intermetallic NbNiCu₂ [#99]
functional: HSE06 hybrid DFT
bulk modulus: 158 GPa

ScInGa₂N₄ (scandium indium gallium nitride) [#156], at 4.5 GPa
functional: GGA-PBEsol
remark: without LO-TO splitting
highest zone-center phonon frequency: 700 cm⁻¹

Ag2HgGeS4 [I-4]
functional: HSE06 hybrid DFT
calculated smallest direct gap: 1.576 eV

Pb₃Ge₃Si₂ [#25]
functional: GGA-PBEsol
volume: 28.3 Å³ per atom

Ga₅AlAs₄N₂ [#156]
functional: revTPSS
calculated band gap: 0.00 eV

intermetallic RhPt₂Zn [#65]
functional: r2SCAN+SOC
formation energy: -0.33 eV per atom

intermetallic HfTaPt₁₀ [#12], -3% biaxial strain in the (001) plane
functional: vdW-DF
density of states within about 0.4 eV of the Fermi level: 0.710 states/eV per atom

intermetallic TaRhPtCu [#216]
functional: WC
density of states within about 0.2 eV of the Fermi level: 0.753 states/eV per atom
mean Fermi velocity: 3.617 10⁵ m/s

B₂NP [#115], -2% biaxial strain in the (001) plane
functional: PET-OMat-S (machine-learned potential)
energy relative to the unstrained cell: 10.59 meV/atom
mean in-plane stress, positive in tension: -9.986 GPa

Sc2TiAl [Fm-3m]
functional: HSE06 hybrid DFT
remark: doubtful
lowest optical phonon at the zone centre (negative if imaginary): 184.6 cm⁻¹

Cs₂SrMnI₄Br₂ [#139]
functional: HSE06 hybrid DFT
remark: doubtful: the cell and its end members may not have kept one structure
energy of mixing from Cs2SrMnBr6 and Cs2SrMnI6 in the Fm-3m structure: 1.288 meV/atom

intermetallic RbKLiBi [#11]
functional: SCAN
volume: 39.1 Å³ per atom